Calculations on the reaction [C8H17S]* + HfCp(NMe2)3 → NMe2* + [C8H17S]Hf(C5H5)(NMe2)2 (HfCp(NMe2)3 = (cyclopentadienyl)tris(dimethylamido)hafnium) at a full inhibitor layer of 1-octanethiol (bound by OctSH + OH* → C8H17S* + H2O; 4.2 per nm²), less one molecule per cell, on amorphous HfO2 with 6.7 OH per 100 Å² of surface (1.19 nm² cell) with rev-vdW-DF2//r2SCAN+rVV10 (remark: not checked against measurements; one patch of a glass that a learned potential made) yield an E(adsorbed products) − E(separated reactants) of -0.34 eV.